crystalline Re on amorphous HfSiO4 with 2 O/nm² between them
functional: r2SCAN
remark: a learned potential made the glass
vacuum work function of the separated metal slab: 5.074 eV
unrelaxed work of separation: 1.186 J m-2

crystalline HfZrC2–a-Al2O3 interface, interfacial oxygen 4.5 nm⁻²
functional: r2SCAN
remark: a learned potential made the glass
vacuum work function of the separated metal slab: 4.496 eV

Ca3Ru–a-HfO2 interface
functional: r2SCAN
remark: a learned potential made the glass
vacuum work function of the separated metal slab: 2.796 eV

NiSr–a-Al2O3 interface
functional: r2SCAN
remark: a learned potential made the glass
vacuum work function of the separated metal slab: 2.532 eV
unrelaxed work of separation: 1.964 J m-2

Zn3Cd–a-ZrO2 interface
functional: r2SCAN
remark: a learned potential made the glass
vacuum work function of the separated metal slab: 4.032 eV
unrelaxed work of separation: 0.647 J m-2

V3Tc–a-ZrO2 interface
functional: r2SCAN
remark: a learned potential made the glass
vacuum work function of the separated metal slab: 3.952 eV
unrelaxed work of separation: 3.486 J m-2

largely disordered Zr3Zn–a-Al2O3 interface, interfacial oxygen 7 nm⁻²
functional: r2SCAN
remark: a learned potential made the glass
vacuum work function of the separated metal slab: 3.688 eV

largely disordered Ba3Nb on amorphous ZrO2 with 4.5 O/nm² between them
functional: r2SCAN
remark: a learned potential made the glass
vacuum work function of the separated metal slab: 2.653 eV

crystalline AlTc on amorphous Al2O3 with 7 O/nm² between them
functional: r2SCAN
remark: a learned potential made the glass
vacuum work function of the separated metal slab: 4.769 eV
unrelaxed work of separation: 2.986 J m-2

crystalline W3Ir–a-Al2O3 interface, interfacial oxygen 7 nm⁻²
functional: r2SCAN
remark: a learned potential made the glass
vacuum work function of the separated metal slab: 5.375 eV
unrelaxed work of separation: 1.705 J m-2

Hf3Pb–a-HfO2 interface
functional: r2SCAN
remark: a learned potential made the glass
vacuum work function of the separated metal slab: 3.624 eV
unrelaxed work of separation: 2.170 J m-2

Ir3Nb on amorphous Al2O3
functional: r2SCAN
remark: a learned potential made the glass
vacuum work function of the separated metal slab: 4.448 eV
unrelaxed work of separation: 1.925 J m-2

crystalline Hf3TiN4–a-HfO2 interface
functional: r2SCAN
remark: a learned potential made the glass
vacuum work function of the separated metal slab: 4.377 eV
unrelaxed work of separation: 1.466 J m-2

crystalline VW on amorphous HfO2 with 4.5 O/nm² between them
functional: r2SCAN
remark: a learned potential made the glass
vacuum work function of the separated metal slab: 5.361 eV
unrelaxed work of separation: 3.386 J m-2

largely disordered Zr3Ni–a-HfO2 interface
functional: r2SCAN
remark: a learned potential made the glass
vacuum work function of the separated metal slab: 3.374 eV
unrelaxed work of separation: 4.126 J m-2

Al3Y–a-HfO2 interface
functional: r2SCAN
remark: a learned potential made the glass
vacuum work function of the separated metal slab: 3.204 eV
unrelaxed work of separation: 2.110 J m-2